dry ice (CO2), uniaxially strained by +1.5% along [110] | rev-vdW-DF2 | elastic strain energy -0.025 meV/atom | uniaxial normal stress (compression negative) 0.182 GPa
α-GeTe, [1-100], [11-20] shear strain component = +3% | OFR2 | elastic strain energy 3.395 meV/atom | shear component of the stress tensor 1.279 GPa
La5InSe4 (I4/m), +1% uniaxial strain along [110] | PET-OMat-S (machine-learned potential) | elastic strain energy 0.561 meV/atom | uniaxial normal stress (compression negative) 0.597 GPa
alpha-PbO (P4/nmm), +2% uniaxial strain along [100], other dimensions held | rVV10 | elastic strain energy 1.420 meV/atom | uniaxial normal stress (compression negative) 1.267 GPa
Mn5Fe (Cm), (100) biaxial strain, ε = -0.8% | PET-OMat-S (machine-learned potential) | elastic strain energy 1.729 meV/atom | average in-plane stress (tensile positive) -3.216 GPa
TiMnFe4 (F-43m), [001], [110] shear strain component = +3.38% | SevenNet-0 (machine-learned potential) | elastic strain energy 2.905 meV/atom | shear component of the stress tensor 2.230 GPa
Sc2Ni6B (Fm-3m), [110] axis strained by +2.4%, remaining dimensions unchanged | PET-OMat-S (machine-learned potential) | elastic strain energy 4.329 meV/atom | uniaxial normal stress (compression negative) 4.601 GPa
Sr4Ca2SnGeSe8 (C2/m), +3.6% shear strain between [001] and [010] | PBEsol | elastic strain energy 5.765 meV/atom | shear component of the stress tensor 1.874 GPa
KAuPSe3 (C2/m), uniaxially strained by +2.4% along [100] | MACE-MPA-0 (machine-learned potential) | elastic strain energy 0.848 meV/atom | uniaxial normal stress (compression negative) 0.369 GPa
ZnS (P3m1), (11-20) biaxial strain, ε = -1.6% | PET-OMAD-S (machine-learned potential) | elastic strain energy 4.206 meV/atom | average in-plane stress (tensile positive) -2.202 GPa
Sc4FeAl3 (P4/mmm), +0.8% biaxial strain in the (001) plane | PBEsol (remark: doubtful) | elastic strain energy 0.803 meV/atom
AuRhSe2 (P63/mmc), [0001], [11-20] shear strain component = +4.5% | PBEsol | elastic strain energy 1.651 meV/atom | shear component of the stress tensor 0.549 GPa
tetragonal CaTiO3 perovskite, uniaxially strained by +2.4% along [100] | rigid-ion Morse (force field) | elastic strain energy 4.734 meV/atom | uniaxial normal stress (compression negative) 5.544 GPa
Bi4As2Se3 (P-3m1), [1-100] axis strained by +1.5%, remaining dimensions unchanged | rev-vdW-DF2 | elastic strain energy 1.859 meV/atom | uniaxial normal stress (compression negative) 1.422 GPa
2H-BaNiO3 (P63/mmc), +2% biaxial strain in the (11-20) plane, other dimensions held | PET-OMAD-S+D3(BJ) (machine-learned potential) | elastic strain energy 7.224 meV/atom | average in-plane stress (tensile positive) 4.433 GPa
Bi3As5Te6 (Pm), (001) biaxial strain, ε = +1% | r2SCAN | elastic strain energy 1.196 meV/atom | average in-plane stress (tensile positive) 0.633 GPa
V5Pd (C2/m), (001) biaxial strain, ε = -0.75% | PET-OMAD-S (machine-learned potential) | elastic strain energy 1.033 meV/atom | average in-plane stress (tensile positive) -1.747 GPa
K2PbCl4 (C2/m), -1.6% biaxial strain in the (001) plane | PBEsol | elastic strain energy 1.851 meV/atom | average in-plane stress (tensile positive) -0.453 GPa
LaOsAl4 (Pmma), (010) biaxial strain, ε = +2.4% | PBEsol (remark: doubtful) | elastic strain energy 10.06 meV/atom
Hf2InC MAX phase (P63/mmc), -2% uniaxial strain along [1-100] | MACE-MPA-0 (machine-learned potential) | elastic strain energy 5.101 meV/atom | uniaxial normal stress (compression negative) -4.676 GPa
CuGaSnSe4 (I-4), (001) biaxial strain, ε = +2% | PBEsol | elastic strain energy 2.958 meV/atom | average in-plane stress (tensile positive) 1.001 GPa
Cd4HgS4Te (Cm), (001) biaxial strain, ε = +0.8% | r2SCAN | elastic strain energy 0.535 meV/atom | average in-plane stress (tensile positive) 0.463 GPa
PbSn2Mg2Te5 (I4mm), +2% uniaxial strain along [110] | LDA | elastic strain energy 4.417 meV/atom | uniaxial normal stress (compression negative) 2.316 GPa
MnNi5 (P-62m), (0001) biaxial strain, ε = -1.5% | HSE06 (remark: doubtful) | elastic strain energy 5.570 meV/atom | average in-plane stress (tensile positive) -5.199 GPa
Fe4Ir (I4/m), (100) biaxial strain, ε = -2.4% | PBEsol (remark: doubtful) | elastic strain energy 14.30 meV/atom
SiGe4C3 (I-42m), (100) biaxial strain, ε = +4.5% | SCAN+rVV10 | elastic strain energy 47.44 meV/atom | average in-plane stress (tensile positive) 11.21 GPa
V3Ta5 (P4/mmm), (001) plane strained biaxially by +2%, remaining dimensions unchanged | r2SCAN (remark: doubtful) | elastic strain energy 17.07 meV/atom
BaCaTaNbO6 (F-43m), uniaxially strained by +1% along [001] | MACE-MPA-0 (machine-learned potential) | elastic strain energy 1.185 meV/atom | uniaxial normal stress (compression negative) 2.741 GPa
U2Ni2In (P4/mbm), (001) biaxial strain, ε = +2.4% | PET-OMat-S (machine-learned potential) | elastic strain energy 4.122 meV/atom | average in-plane stress (tensile positive) 1.182 GPa
Ca2PdAu3In2 (P3m1), (0001) plane strained biaxially by +2%, remaining dimensions unchanged | r2SCAN (remark: doubtful) | elastic strain energy 10.08 meV/atom
Ge3Si2C (P3m1), (10-10) biaxial strain, ε = -1% | PET-OMAD-S (machine-learned potential) | elastic strain energy 2.287 meV/atom | average in-plane stress (tensile positive) -2.041 GPa
YScCu2O4 (P-3m1), (0001) biaxial strain, ε = -1.2% | SevenNet-l3i5 (machine-learned potential) | elastic strain energy 2.163 meV/atom | average in-plane stress (tensile positive) -2.033 GPa